First-principles data

Crystal, System, Functional, Remark, Segregation energy from a substitutional site in bulk Cu (negative if bound) (most stable site) [eV]
silicon at the Σ13 (431)[-111] symmetric tilt boundary of face-centered cubic Cu, one solute atom per 0.98 nm², RPBE, the same calculation in r2SCAN missed its lab check, -0.36